compound & symmetry & case & method & remark & result \\
\hline
cyclo[CH(O)CH2CH2CHCHCH2CH2CH]* + O* → cyclo[CCH(O)CH2CH2CHCHCH2CH2]* + OH* on Ir(100) & - & - & RPBE//rev-vdW-DF2 & not checked against measurements & reaction energy (each species adsorbed separately) -0.91 eV \\
reaction Si3H8* + Cl* → SiH3SiH2SiH2* + HCl* on Si-terminated PtSi(011) (axes b < a < c) precovered with 6.3 Cl per nm² & - & surface cell area 1.58 nm² & r²SCAN+rVV10//rev-vdW-DF2 & not checked against measurements; the layer rearranges into a higher form than its reference, and a lower one may exist & reaction energy (each species adsorbed separately) 0.15 eV \\
NH3-promoted cleavage of the Si-O bond of Si(OH)3-OPO(OH)2 by water in aqueous solution (cluster model of phosphosilicate glass) & - & associative attack at 1 molar etchant, with 3 more water molecules included explicitly & PBE0-D3(BJ)/SMD//B3LYP-D4 & this method missed its lab check & Gibbs energy of the reactant complex relative to the separated reactants (25 °C) -72.1 kJ/mol; Gibbs energy of the first transition state relative to the separated reactants (Si-O forms and H transfer, 25 °C) -21.0 kJ/mol; Gibbs energy of the intermediate relative to the separated reactants (adduct, 25 °C) -22.7 kJ/mol; Gibbs energy of the product complex relative to the separated reactants (25 °C) -66.7 kJ/mol \\
Al3Zr & I4/mmm & free-standing 0.42 nm thick (110) film, D023 structure, 3 atomic layers, both faces Al-terminated & PBEsol + non-self-consistent spin-orbit coupling on rescaled r²SCAN geometries & partly reconstructed from the ideal cut & density of states at the Fermi level 0.371 states/(eV atom) \\
heavily vanadium-doped germanium (Fd-3m, 3.12% of sites substituted, 1.4×10²¹ cm⁻³) & - & periodic neutral impurities, r2SCAN lattice of the undoped host & r²SCAN & - & mean linear lattice strain if the cell were freed 0.207 %; linear lattice strain per dopant density 1.52 Å³ \\
a single Cu adatom at an A step (with a square microfacet), with Sn in every second site of its edge, of Cu(111) & - & - & transition-state theory on RPBE with r²SCAN+rVV10's prefactor & the same calculation in r2SCAN+rVV10 missed its lab check on barriers; the adatom is metastable, as it's lower once it enters or rearranges the surface; the added element's arrangement is assumed & rate per path of hopping along the step's foot (25 °C) 3.9e+08 s⁻¹; rate per path of hopping along the step's foot (100 °C) 2.4e+09 s⁻¹; rate per path of hopping along the step's foot (250 °C) 1.9e+10 s⁻¹; rate per path of hopping along the step's foot (400 °C) 5.9e+10 s⁻¹ \\
(111) face of silicon with every top atom singly terminated by hydrogen and a subsequent HCl loading of 3.5 nm⁻² & - & recoil ejection of Cl from the surface, kick along the outward normal to the Cl atom, which has 1 Cl-Si bond to the surface and is outermost, 1.15 nm² cell at 0 K, one trajectory after a recoil of 4.271 eV, the departing fragment being the kicked atoms with any ligands that hung on them, less any that have broken away & r²SCAN molecular dynamics & - & force pulling the departing fragment back (at 10.65 fs) 1.92 eV/Å; force pulling the departing fragment back (at 23.34 fs) 2.45 eV/Å; force pulling the departing fragment back (at 38.74 fs) 2.64 eV/Å; force pulling the departing fragment back (at 71.74 fs) 0.72 eV/Å; force pulling the departing fragment back (at 124.54 fs) 1.43 eV/Å; force pulling the departing fragment back (at 210.34 fs) -0.90 eV/Å \\
a single Pt adatom on monolayer h-BN & - & - & rev-vdW-DF2 & the same calculation in r2SCAN+rVV10 missed its lab check on barriers & hopping diffusion barrier in the easiest direction 0.725 eV \\
a-InGaZnO4 (cooling rate 3 K/ps) & - & In atom (with a share of the trapped electrons; neighbours O at 2.26, 2.32, 2.33 and 2.51 Å; nearest metal Zn at 2.93 Å; 1.63 Å from the defect) at an O vacancy (charge 0; the missing O was bonded to 1 In, 1 Ga and 1 Zn; nearest metals Zn at 1.5 Å, In at 1.6 Å, Ga at 2.6 Å, Ga at 3.3 Å and In at 3.7 Å) & r²SCAN & not checked against measurements; a learned potential made the glass; with the core hole its sign may differ & initial-state In 1s binding-energy shift (relative to its element's mean in the defect-free film) 0.33 eV; initial-state In 1s binding-energy shift (relative to the same atom without the defect) -0.01 eV \\
bilayer of HfSSe (S-Hf-Se from the bottom) midway between AbC AbC and AbC BcA stacking & - & site letters run upward through the stack, cations lowercase and anions uppercase & r²SCAN+rVV10 & not checked against measurements & energy relative to AbC AbC stacking 23.69 meV per unit cell; interlayer spacing between the facing atomic planes 3.237 Å; electrostatic potential step (vacuum above minus below) -103.8 mV \\
amorphous SiOCN with 11 at.% H (Si40O40N18C10H14 model) & - & reaction Si-C + HBr → Si-Br + H-C of one molecule with one Si-C bond, for one 1.98 Å Si–C bond giving a low transition state and a low product, where the attacked Si has 2 O, 1 N and 1 C nearest neighbours and the leaving C has 2 H and 2 Si at 97°, 109° and 140° to the bond & r²SCAN+rVV10 & not checked against measurements; the glass is a bond-switching model & energy of the molecule beside the bond before it reacts (relative to the free gas and the empty glass) -0.60 eV \\
reactant-side complex (gas-phase ligand exchange, RuO(CH3)2F2 + Al(CH3)3 → RuO(CH3)3F + Al(CH3)2F) & - & singlet state & ωB97M-V//ωB97X-D3(BJ) & not checked against measurements & enthalpy at 298 K relative to the separated reactants -57.9 kJ/mol \\
aluminium nitride (AlN) & - & phosphorus substitutional on nitrogen, charge +4, atom: N with 1 P at 1.76 Å and 3 Al at 1.87 to 1.98 Å, 1.8 Å from the defect & r²SCAN ΔSCF & such values missed their lab check; metastable, as the same atoms form a lower defect & final-state (screening) part of the N 1s shift (relative to the perfect crystal) -0.27 eV \\
niobium cluster (n = 5) on a bare GaAs(110) substrate & - & putative global minimum, unreacted with the surface & rev-vdW-DF2 & the same calculation in r2SCAN+rVV10 missed its lab check; an atom lies within the surface; rests on an intact structure that is metastable against reacting with the surface; the program warned about an electronic state & binding energy per atom against free atoms (positive if bound) 6.05 eV \\
magnesium monoxide (MgO) & - & lead substitutional on magnesium, charge state +1, S = 1/2, approximately Oh symmetry & PBEsol on HSE06 geometries & - & net spin on all the Mg atoms 0.05 electrons; net spin on all the O atoms 0.69 electrons; net spin on all the Pb atoms 0.26 electrons \\
WO2Cl2* → WO2Cl* + Cl* over Si-terminated tetragonal WSi2(112) in the presence of 4.0 N(CH3)2 per nm² & - & surface cell area 1.24 nm² & optB88-vdW//rev-vdW-DF2 & the same calculation in rev-vdW-DF2 missed its lab check on clean surfaces' barriers; the saddle has no imaginary mode on a rigid slab; the surface itself rearranges; the layer rearranges into a higher form than its reference, and a lower one may exist & energy of the transition state less that on the clean surface, both relative to the gas 1.41 eV \\
extra H₂O molecule, whole or dissociated into two OH groups, in amorphous In-Ga oxide (In:Ga = 1:5) & - & charge 0, as two hydroxyls, with O bonded to Ga at 1.94 Å, In at 2.18 Å, In at 2.62 Å, and O bonded to Ga at 2.06 Å, In at 2.15 Å & r²SCAN & a learned potential made the glass & highest harmonic wavenumber of the defect's atoms, with the host held 3656 cm-1; mean Bader charge of that O -1.29 e \\
iron cluster (n = 5) on a bare GaN(10-10) substrate & - & adsorption only, no surface reaction & rev-vdW-DF2 & the same calculation in r2SCAN+rVV10 missed its lab check & energy of the heaped or upright form less the flat-lying form 0.67 eV \\
initially bare Si-Co-Si-trilayer-terminated CoSi2(111) after adsorption of 16.4 O per nm² & - & reaction O(g) → O(surface), 1.10 nm² surface cell & rev-vdW-DF2//r²SCAN+rVV10 & not checked against measurements; a rebuilt layer, which a real surface needn't reach; the slab may be too thin & mean reaction energy (from zero up to this coverage) -7.08 eV \\
a free-standing (101) film of 6 cation layers cut from polar orthorhombic (Pca21) ZrO2 & - & polar axis c, with 1 × (OH⁻ added on the positive face and H⁺ added on the negative face) per 37 Å² cell & one-shot HSE06 on r²SCAN+rVV10 orbitals and geometries & not checked against measurements; the bare film is only metastable & energy change from the bare film (per pair of charges put on the faces, taking up H2O, negative if favorable) -2.477 eV \\
an α-In2Se3-type monolayer of In2SSe2 (S-In-Se-In-Se from the bottom) & - & the polar form is the one with its fourfold metal below, in a form with sixfold metals and the middle anion centred (AbCaB), on its own relaxed lattice & r²SCAN+rVV10 & not checked against measurements & energy relative to the polar form -9.31 meV per 5-atom cell \\
hexagonal La2O3 & P-3m1 & Ni on La's site, charge -1, spin 1, about C3v symmetry & PBEsol on HSE06 geometries & - & net spin on all the La atoms 0.02 electrons; net spin on all the Ni atoms 1.56 electrons; net spin on all the O atoms 0.41 electrons \\
O vacancy with 2 N in place of 2 O beside it near the interface of monoclinic HfO2(001) on amorphous SiO2 & - & 0.2 Å from interface 1, on the monoclinic HfO2 side & TASK & one site in one model; a metastable level in HSE06; involves a charge at which two N have bonded as N2 or its anion; the defect moves or rebonds away from this site; a nearby site is lower; a lower state of another sort isn't counted; includes a wider rearrangement of the stack; the same calculation in HSE06 missed its lab check & transition level above valence band of monoclinic HfO2 (+5/+4) 2.14 eV \\
bare Cu2O(111) slab & - & etch step HBr(g) → Br (on 1 Cu) + H (on 1 O), with the surface's Cu-Cu formed, and Cu-Cu parted (HBr splitting its H-Br bond, starting over Cu and O), 1.24 nm² surface cell & r²SCAN+rVV10 & the surface is metastable, as it has a lower form & highest occupied level of the slab (before the step, relative to vacuum) -5.20 eV; lowest unoccupied level of the slab (before the step, relative to vacuum) -4.31 eV; change in the cell's outward dipole (with the products adsorbed, from the surface before the step) -0.05 e Å \\